Simulation summary

a-Zr0.7La0.3O1.85/GaN stack by r2SCAN with hybrid band edges (remark: a learned potential made the glass) => valence band step from Zr0.7La0.3O1.85 to GaN 1.181 eV
epitaxial BaO/Si (001) stack, with 0 added O atoms by r2SCAN with dielectric-dependent hybrid r2SCAN band edges (remark: this method failed its lab check) => valence band step from BaO to Si 2.75 eV, IPE barrier Φ_e 1.39 eV
amorphous Be0.6Y0.4O1.2 on GaN by r2SCAN with hybrid band edges (remark: a learned potential made the glass) => valence band step from Be0.6Y0.4O1.2 to GaN 1.511 eV
amorphous Hf0.5In0.5O1.5N0.17 on 4H-SiC by r2SCAN with hybrid band edges (remark: a learned potential made the glass) => valence band step from Hf0.5In0.5O1.5N0.17 to 4H-SiC 1.502 eV
Ni3Be on amorphous HfSiO4 by r2SCAN with HSE06 band edges (remark: a learned potential made the glass; doubtful) => hole barrier height 4.295 eV
Ru3Mn gate electrode on a-HfO2 by r2SCAN with HSE06 band edges (remark: a learned potential made the glass; doubtful) => hole barrier height 3.616 eV
TiZr gate electrode on a-HfSiO4 by r2SCAN with HSE06 band edges (remark: a learned potential made the glass; doubtful) => hole barrier height 4.817 eV
In gate electrode on a-SiO2 by r2SCAN with HSE06 band edges (remark: a learned potential made the glass; doubtful) => hole barrier height 5.394 eV